Computed values

Formula; Theory; Remark; BDE(0 K) [eV]
gas-phase dissociation GaH2(NEt2) → GaH2 + NEt2; CCSD(T)//ωB97X-D3(BJ); not checked against measurements; 3.54